First-principles data

WMoO5 [Amm2] by DFT-PBEsol -> DOS within ~0.2 eV of EF 0.300 states/eV per atom